{"formula": "Hf3Zr3C2N2", "sg": "#6", "case": "periodic 1/1 multilayer", "xc": "DFT (PBEsol)", "electronic DOS in a window of about ±0.4 eV centered on the Fermi energy [states/eV per atom]": 0.499}
{"formula": "Pd4SnPbGe2", "sg": "#4", "case": "periodic 2/2 multilayer", "xc": "LAK", "electronic DOS in a window of about ±0.4 eV centered on the Fermi energy [states/eV per atom]": 0.282}